Simulation summary

Crystal	Space group	Functional	Enthalpy of formation [eV atom⁻¹]
La2Ni17	R-3m	r²SCAN	-0.1
ZnBeS₂	I-42d	PBE	-0.9
Ba₄Mn₂Nb₂O₁₁	C2/m	r²SCAN+U	-3.0
BaGd2ZnS5	I4/mcm	PBE	-1.8
BaMoO₂F	P4/mmm	PBE	-2.2
Cs3Fe4O8	P-4	r²SCAN+U	-1.7
LiCaVO₄	I-4	r²SCAN	-2.8
BaUO3Br	I4mm	r²SCAN+rVV10	-3.1
β1-NiZn	P4/mmm	r²SCAN	-0.3
Li₅Ti₃O₈	F222	r²SCAN+U	-2.9
Rb₃FeCl₅	Cmcm	r²SCAN+U+rVV10	-1.9
Fe₂ScS₄	C2/m	PBE	-0.9
SrGe₂O₅	Cmce	HSE06	-2.1
Li₃FeSe₂I₂	P-4m2	HSE06	-1.1
Pa₃UN₆	R3	PBE	-1.4
Cs2NiPdF8	P4/mmm	r²SCAN+U	-2.3
K2LiAlH6	Fm-3m	PBE	-0.3
InGa₂Al₂Sb₅	C2	r²SCAN	-0.2
FeSnSe2	P4/nmm	PBE	-0.3
LiZr₃Sb₅	P6₃/mcm	r²SCAN	-0.5
NiMn(BO₃)F	Pna2₁	r²SCAN+U	-2.2
FeBe₂H₆	P-31m	r²SCAN	0.2
NaMoO₃	P-1	r²SCAN+U	-2.1
Li₂TcO₃	C2/m	PBE	-1.8
Eu₂HClF₂	P-3m1	r²SCAN	-2.9
MnPd2As	I4/mmm	r²SCAN	-0.4
Zn2FeO3	I-4m2	r²SCAN+U	-1.6
HgTaS₂	P6₃/mmc	r²SCAN	-0.9
Rb₂Au₂Sb	P-3m1	r²SCAN	-0.5
Sr₂CaF₆	Immm	r²SCAN	-4.2
BaCaMo₂O₈	P2/c	HSE06	-2.5
AgZnVO₄	Cc	r²SCAN	-1.8